DFT results

Crystal; Symmetry; Functional; Result
lithium mercury gallium fluoride (LiHgGaF6); P-31c, trigonal; r²SCAN shifted to the HSE06 gap; "n(0) 1.54; high-frequency dielectric constant ε_∞ 2.39; n(589 nm) 1.56; long-wavelength Δn 0.005; birefringence at 589 nm 0.006; Abbe number 55"
Nb3Sb3O13; Cm, monoclinic; r²SCAN shifted to the HSE06 gap; "n(0) 2.10; high-frequency dielectric constant ε_∞ 4.40; n(589 nm) 2.18; long-wavelength Δn 0.146; birefringence at 589 nm 0.177; Abbe number 19"
scandium neptunium oxide (Sc2NpO6); P42/mnm, tetragonal; r²SCAN shifted to the HSE06 gap; "n(0) 2.14; high-frequency dielectric constant ε_∞ 4.58; n(589 nm) 2.20; long-wavelength Δn 0.136; birefringence at 589 nm 0.143; Abbe number 25"
bismuth chromium hafnium oxide (BiCrHfO6); P42nm, tetragonal; r²SCAN+U shifted to the HSE06 gap; "n(0) 2.25; high-frequency dielectric constant ε_∞ 5.04; n(589 nm) 2.36; long-wavelength Δn 0.193; birefringence at 589 nm 0.220; threshold energy for direct absorption of 1 per micrometer 2.71 eV"
Bi6Cr2O15; Ccc2; r²SCAN shifted to the HSE06 gap; "n(0) 2.22; high-frequency dielectric constant ε_∞ 4.95; n(589 nm) 2.32; long-wavelength Δn 0.052; birefringence at 589 nm 0.068; Abbe number 16"
CaHf2TeO8; Cmmm, orthorhombic; r²SCAN shifted to the HSE06 gap; "n(0) 1.94; high-frequency dielectric constant ε_∞ 3.75; n(589 nm) 1.97; long-wavelength Δn 0.092; birefringence at 589 nm 0.095; Abbe number 43"
CaCuCo2F8; Cmmm; r²SCAN+U shifted to the HSE06 gap; "n(0) 1.51; high-frequency dielectric constant ε_∞ 2.27; n(589 nm) 1.52; long-wavelength Δn 0.066; birefringence at 589 nm 0.077; Abbe number 44"
Cs2TiSeS2; Cmcm, orthorhombic; r²SCAN+rVV10 shifted to the HSE06 gap; "n(0) 2.27; high-frequency dielectric constant ε_∞ 5.17; n(589 nm) 2.65; long-wavelength Δn 0.260; birefringence at 589 nm 0.846; threshold energy for direct absorption of 1 per micrometer 2.18 eV"